## SnSe (P2_1/m, No. 11), uniaxial [100] strain of -2%
vdW-DF-C09 results
hole effective mass (harmonic mean over directions): 0.108 mₑ
measured: unstrained SnSe (orthorhombic, Pnma): hole mass 0.15 m_e (density-of-states)

## W2Ru6SiGe3 (I4mm)
LDA results
density of states within about 0.4 eV of the Fermi energy: 0.503 states/eV per atom

## FeGa5 (I4/mcm)
HSE06 results
remark: doubtful
enthalpy of formation: 0.01 eV atom⁻¹

## Ga3AlS4Br4 (Cm, No. 8), lattice parameters set to AlGa3S4I4 values
evGW@r2SCAN results
theoretical energy gap: 5.33 eV